First-principles data

According to r²SCAN+rVV10, a free-standing (101) film of 4 cation layers cut from polar orthorhombic (Pca21) ZrO2 (polar axis c, bare) (remark: not checked against measurements; the k-mesh can miss a band edge) has an electron affinity (from the bulk band edge, polarization's positive face) of 1.46 eV and an electron affinity (from the bulk band edge, polarization's negative face) of 2.43 eV. At the one-shot HSE06 on r²SCAN+rVV10 orbitals and geometries level, a free-standing wurtzite (P6_3mc) AlN(10-10) slab with 4 cation layers (clean surface) (remark: not checked against measurements; the k-mesh can miss a band edge) shows an electron affinity (from the bulk band edge, mean of both faces) of 1.25 eV. At the one-shot HSE06 on r²SCAN+rVV10 orbitals and geometries level, an unsupported (110) nanosheet comprising 12 cationic layers of t-Hf0.5Zr0.5O2 (P42/nmc) (indices defined for lattice constants 3.6, 3.6, 5.2 Å, hafnium and zirconium occupying alternate planes, nothing adsorbed) (remark: not checked against measurements; it may have no barrier to the lower form; only metastable; the k-mesh can miss a band edge) shows an electron affinity (from the bulk band edge, face with the higher vacuum level) of 2.84 eV and an electron affinity (from the bulk band edge, face with the lower vacuum level) of 2.64 eV. According to one-shot HSE06 on r²SCAN+rVV10 orbitals and geometries, an unsupported 3-cation-layer (010) slab cleaved from ferroelectric o-HfO2 (Pca21) (uncapped clean surfaces, c-axis polar) (remark: not checked against measurements; it may have no barrier to the lower form; only metastable; the k-mesh can miss a band edge) has an electron affinity (from the bulk band edge, face with the higher vacuum level) of 2.61 eV and an electron affinity (from the bulk band edge, face with the lower vacuum level) of 2.39 eV. According to one-shot HSE06 on r²SCAN+rVV10 orbitals and geometries, a free-standing wurtzite (P6_3mc) GaN(10-10) slab with 6 cation layers ((2×1) surface cell of 33 Å², 3 HF adsorbed per side) (remark: not checked against measurements; some molecules are loosely bound and turn easily; sensitive to the arrangement of H; the k-mesh can miss a band edge) has an electron affinity (from the bulk band edge, mean of both faces) of 5.55 eV. According to one-shot HSE06 on r²SCAN+rVV10 orbitals and geometries, a freestanding (001)-oriented film of TiO2 in the α-PbO2 structure (Pbcn, 3 cation layers thick) (indices in the a, b, c = 4.5, 5.5, 4.9 Å setting, adsorbate-free) (remark: not checked against measurements; one-shot gaps come out too wide in this compound; the k-mesh can miss a band edge) has an electron affinity (mean of both faces) of 3.55 eV and a calculated band gap (counting any surface states) of 4.1 eV.